Computed values

HSE06 predicts that CoNi₅(101) surface (P4/mmm) (film 4.8 angstroms in thickness) (remark: doubtful: the cells may be in different spin or electronic states, so their differences needn't come from the stated change) has an average DOS within approximately ±0.2 eV of the Fermi level of 0.296 states/eV per atom, a near-EF spin polarization of -12.55 % and a largest on-site spin moment of 2.247 μB. LDA (VWN) gives HgTl(110) surface (Pm3̄m) (film 10.6 angstroms in thickness) (remark: doubtful) an average DOS within approximately ±0.2 eV of the Fermi level of 0.508 states/eV per atom. r2SCAN+SOC predicts that nickel sulfarsenide(100) surface (Pca2₁) (film 8.4 angstroms in thickness) has an average DOS within approximately ±0.2 eV of the Fermi level of 0.450 states/eV per atom. HSE12 predicts that RhPt₃In (Cmcm) has an average DOS within approximately ±0.2 eV of the Fermi level of 0.554 states/eV per atom. HSE06 gives BaLaNi₂As₂ (P3̄m1) an average DOS within approximately ±0.2 eV of the Fermi level of 0.261 states/eV per atom. r2SCAN+SOC predicts that HfZr₃N₄(110) surface (P4/mmm) (film 4.5 angstroms in thickness) (remark: doubtful) has an average DOS within approximately ±0.2 eV of the Fermi level of 0.379 states/eV per atom. r2SCAN+rVV10 predicts that NbNiAl₂(110) surface (P4/mmm) (film 8.0 angstroms in thickness) has an average DOS within approximately ±0.2 eV of the Fermi level of 0.502 states/eV per atom. HSE06 gives the (110) surface of Zr5Fe4Rh (P4/mmm) (8.9 Å film) an average DOS within approximately ±0.2 eV of the Fermi level of 0.488 states/eV per atom, a near-EF spin polarization of 4.10 % and a largest on-site spin moment of 2.950 μB.